formula, functional, nearest-neighbour Hf–Hf spacing (minimum) [Å]
(30-31)[1-210] symmetrical tilt boundary in hexagonal close-packed hafnium, r²SCAN, 2.78